Simulation summary

We ran DFT (r2SCAN) on tetragonal Sr$_{2}$CaMgSn$_{2}$ (P-4m2) and found that its theoretical density is 3.99 g/cm^3, its E$_{compound}$ − E$_{competing}$ phases is 25 meV per atom and its cohesive energy is 3.03 eV atom⁻¹.
When cubic BaSbO$_{3}$ (Pm-3m) is calculated with r2SCAN, for the best-conducting or the mean polarisation, the photon energy at which the interband ε$_{2}$ reaches 1 for the best-conducting or the mean polarization is 3.93 eV and the lowest plasmon resonance energy (max-conductivity or avg. polarization) is 1.96 eV.
We ran DFT (r2SCAN) on triclinic SrHgAs$_{2}$O$_{7}$ (P-1) and found that its mean atomic volume is 14 Å³ per atom.
When B2 thorium monotelluride is calculated with r2SCAN+rVV10, the magnetization M is 0.0 μB per atom.